Crystal  Space group  System  experimental value  Method  Remark  Result
HgCl2  P3m1  -  HgCl2 (orthorhombic, Pnma): formation enthalpy -224.3 kJ/mol  optB88-vdW  -  formation energy -0.73 eV/atom
InSbS3  Cmc21  ε_[010] = +2.4%, uniaxial  -  rVV10  -  strain energy per atom 1.556 meV per atom; longitudinal stress in uniaxial tension (+) or compression (−) 0.799 GPa
MgVGe  P4/nmm  4 GPa  -  DFT-PBEsol  -  atomic volume 15.8 Å3/atom
Ti3Au  P4/mmm  at the lattice parameters of Ti3Cu  -  WC  -  average DOS within approximately ±0.2 eV of the Fermi level 0.914 states/eV per atom; avg. Fermi velocity v_F 2.187 10⁵ m/s
Li2SnSSe2  Imm2  -  -  hybrid DFT (HSE06)  -  formation energy -0.93 eV/atom
KVF2Cl2  P4/mmm  -  -  PBEsol+U  -  maximum site-projected spin moment 1.873 Bohr magnetons
Ta3Nb2  I4/mmm  -  -  DFT (r2SCAN)  -  average DOS within approximately ±0.2 eV of the Fermi level 1.425 states/eV per atom; intraband plasma frequency ω_p (isotropic average) 8.508 eV; free-carrier plasma energy in the ab plane 8.751 eV; free-carrier plasma energy in the c direction 7.999 eV; product of resistivity and electron mean free path, averaged over directions 4.373 10⁻¹⁶ Ω m²; bulk resistivity × MFP, basal plane 4.126 10⁻¹⁶ Ω m²
Pd2AgAs  Fm-3m  -  -  MACE-MPA-0 (machine-learned potential)  -  atomic volume 16.3 Å3/atom
SrGa4Se7  C2/c  -  -  r2SCAN+D4  doubtful: it includes the strain energy of another functional's geometry  formation energy -0.94 eV/atom
YAgZnAl2  I4mm  -  -  DFT (r2SCAN)  -  basal-plane resistivity due to electron-phonon scattering at 300 K 12.28 uOhm cm; phonon-induced electrical resistivity in the c direction at 300 K 16.04 uOhm cm; electron-phonon coupling constant λ 0.330; conduction-electron mean free path at 300 K 10.40 nm
Ru6GeSi2  P-62m  on the lattice of Pd6GeSi2  -  DFT-PBEsol  -  average DOS within approximately ±0.2 eV of the Fermi level 1.254 states/eV per atom; spin polarization around the Fermi energy -20.12 %; maximum site-projected spin moment 0.374 Bohr magnetons
NbPt3  Pm-3m  -  -  hybrid DFT (HSE06)  -  bulk modulus B_0 276 GPa
LuNbO4  P2/c  -  -  HSE06+BSE  doubtful  electron–hole binding energy of the lowest direct excitonic state 0.922 eV; index of refraction n at a wavelength of 589 nm accounting for electron-hole attraction 2.269
TaNb  Fd-3m  -  -  AM05  without LO-TO splitting  highest-frequency Γ mode without LO–TO splitting 210 cm-1
K5AuO2Te  P4/mmm  -  -  DFT-PBEsol  -  total (electronic + ionic) dielectric constant 7.6
W3MoGeSi7  P4mm  -  -  rVV10  -  atomic volume 14.1 Å3/atom